Simulation summary

Nb9Fe2Ru in C2/m, +2% biaxial strain in the (001) plane, other dimensions held / r2SCAN / density of states N(E) averaged over approximately E_F ± 0.4 eV: 0.721 states/eV per atom / energy relative to the unstrained structure: 17.63 meV atom⁻¹ / mean biaxial stress (tension positive): 8.272 GPa
PdTeSe in P2_1/c, +1.6% [010] uniaxial strain / HSE06 / density of states N(E) averaged over approximately E_F ± 0.4 eV: 0.431 states/eV per atom
Al2GeO in I-42d / r2SCAN / formation energy from the elements: -1.01 eV atom⁻¹
Zr2TiC3 in I4/mmm / HISS / theoretical band-gap energy: 0.00 eV
TiRhCu2 in P4/nmm / MACE-MPA-0 (machine-learned potential) / modulus of rigidity (Hill average): 36.29 GPa / Hill-averaged Young's modulus: 100.8 GPa / second-order elastic constant C11: 178.1 GPa / second-order elastic constant C12: 172.5 GPa / second-order elastic constant C13: 101.0 GPa / second-order elastic constant C33: 259.4 GPa
HgInF5 in Cmcm / r2SCAN+rVV10 (remark: doubtful: it includes the strain energy of another functional's geometry) / formation energy from the elements: -2.27 eV atom⁻¹
PtZnIn in F-43m / PET-OMAD-S (machine-learned potential) (remark: without LO-TO splitting) / highest optical phonon frequency at Γ: 160 1/cm
CsAuSe in Cmcm / HSE06 / theoretical band-gap energy: 2.60 eV
MgCdSeS in P1 / PET-MAD-S 1.6 (machine-learned potential) (remark: without LO-TO splitting) / highest optical phonon frequency at Γ: 353 1/cm
Sr2Ir2AlSi in P4mm / vdW-DF-cx / cell volume per atom: 22.8 A^3/atom
BaSrAgAuO4 in P-1 / HSE06 / ΔE_mix vs. C2/m Sr2AgAuO4 and C2/m Ba2AgAuO4: 2.558 meV atom⁻¹
AlSnTe3 in P-31m / rVV10 / bulk modulus B: 27 GPa
Pb6S5 in C2/m, (001) plane strained biaxially by +1% / r2SCAN / maximum first-shell bond length around sulfur: 3.007 Å / (001) out-of-plane strain: -1.245 %
AlGeTe3 in P-31m / rev-vdW-DF2 (remark: doubtful) / harmonic average of the effective mass of holes over crystal directions: 0.550 m_e
Cu2ZnSnS2Se2 in C2 / optB88-vdW / formation energy from the elements: -0.48 eV atom⁻¹
PbSiGe2 in C2/m / HSE06 / density of states N(E) averaged over approximately E_F ± 0.2 eV: 0.025 states/eV per atom